Simulation summary

monoclinic ordered Hf0.5Zr0.5Se2 (space group C2/m)
functional: PET-OMat-S+D3(BJ) (machine-learned potential)
volume: 24.3 Å³ per atom

monoclinic ordered GeSe0.5Te0.5 (space group Cm), (010) face, 4.0 Å slab
functional: HSE06
computed band gap: 1.41 eV